DFT results

formula  symmetry  case  method  result
realgar (As$_{4}$S$_{4}$)  P2$_{1}$/c, monoclinic  cobalt at an interstitial site ($\mathrm{Co_{i}}$)  the study of a defect (r2SCAN+rVV10, against HSE06's band edges)  defect's formation energy in mid-gap, under the growth that favours it 1.74 eV; interstitial's formation energy in mid-gap, from its element 0.49 eV
α-Si$_{3}$N$_{4}$  -  chromium atom occupying a silicon lattice site ($\mathrm{Cr_{Si}}$)  the study of a defect (r2SCAN, against HSE06's band edges)  defect's formation energy in mid-gap, under the growth that favours it 1.66 eV
K$_{3}$OI  Pm$\bar{3}$m, cubic  potassium vacancy ($\mathrm{V_{K}}$)  the study of a defect (r2SCAN+rVV10, against HSE06's band edges, with one trapped carrier's self-interaction removed)  defect's formation energy in mid-gap, under the growth that favours it 0.62 eV
Zn2TeSe  P-4m2  Cu on Zn's site  the study of a defect (r2SCAN+rVV10, against HSE06's band edges, with one trapped carrier's self-interaction removed)  defect's formation energy in mid-gap, under the growth that favours it 0.15 eV